Calculated properties

Within PBEsol+DMFT, Sr2Rh4NiSb3 (space group P-4m2) is found to have a largest lasting magnetic moment of any d shell in the paramagnetic regime of 0.432 μ_B and a largest instantaneous d-shell magnetic moment of 1.155 μ_B.
Cr substituting for Cu (site 1 of 2) in enargite-type Cu₃PS₄ (8.33% Cr-doped) was studied in PBEsol+DMFT, where its largest lasting magnetic moment of any d shell in the paramagnetic regime equals 4.677 μ_B and its largest instantaneous d-shell magnetic moment equals 4.713 μ_B.
a (001)-oriented CsTiTe₂ surface (space group C2/c) (d_slab = 5.9 Å) was studied in PBEsol+DMFT, where its largest lasting magnetic moment of any d shell in the paramagnetic regime equals 1.088 μ_B and its largest instantaneous d-shell magnetic moment equals 1.650 μ_B.
Within PBEsol+DMFT, Ir₁₂Co₂Ni (space group I4/m) is found to have a largest lasting magnetic moment of any d shell in the paramagnetic regime of 0.627 μ_B, a largest instantaneous d-shell magnetic moment of 1.605 μ_B and a quasiparticle mass renormalization of 1.314.
Within PBEsol+DMFT, YFeC (space group P4₂/mmc) is found to have a largest lasting magnetic moment of any d shell in the paramagnetic regime of 1.367 μ_B and a largest instantaneous d-shell magnetic moment of 2.081 μ_B.
Mn substituting for Ti (site 2 of 3) in Hf4Ti3C3N4 (space group R3m) (16.7% Mn) was studied in PBEsol+DMFT, where its largest lasting magnetic moment of any d shell in the paramagnetic regime equals 4.535 μ_B and its largest instantaneous d-shell magnetic moment equals 4.583 μ_B.
Ti₂NbRh₃ (space group P4/mmm) was studied in PBEsol+DMFT, where its largest lasting magnetic moment of any d shell in the paramagnetic regime equals 0.157 μ_B, its largest instantaneous d-shell magnetic moment equals 1.741 μ_B and its quasiparticle mass renormalization equals 1.170.
Ge substituting for Ga (site 1 of 2) in Mn5ZnGa4 (space group P4/mmm) (12.5% Ge) was studied in PBEsol+DMFT, where its largest lasting magnetic moment of any d shell in the paramagnetic regime equals 2.674 μ_B and its largest instantaneous d-shell magnetic moment equals 3.038 μ_B.
Within PBEsol+DMFT, Sr₂RuZnO₆ (space group C2/m) is found to have a largest lasting magnetic moment of any d shell in the paramagnetic regime of 1.463 μ_B and a largest instantaneous d-shell magnetic moment of 2.122 μ_B.
a (010)-oriented VNbO₄ surface (space group Cmm2) (d_slab = 10.0 Å) was studied in PBEsol+DMFT, where its largest lasting magnetic moment of any d shell in the paramagnetic regime equals 1.924 μ_B and its largest instantaneous d-shell magnetic moment equals 2.161 μ_B.
Within PBEsol+DMFT, B2 MoW (space group Pm-3m) is found to have a largest lasting magnetic moment of any d shell in the paramagnetic regime of 0.047 μ_B, a largest instantaneous d-shell magnetic moment of 1.714 μ_B and a quasiparticle mass renormalization of 1.056.
Within PBEsol+DMFT, a neutral Zn-on-Ti antisite (site 2 of 2) in MnZnTi₂O₆ (space group R3) (calculated in a cell of 40 atoms) is found to have a largest lasting magnetic moment of any d shell in the paramagnetic regime of 4.778 μ_B and a largest instantaneous d-shell magnetic moment of 4.802 μ_B.